{"compound": "Rb8SiGeO8", "space_group": "P1", "method": "r²SCAN", "alloy formation enthalpy from the P-1 parent compounds Rb4SiO4 and Rb4GeO4 [meV per atom]": 0.873}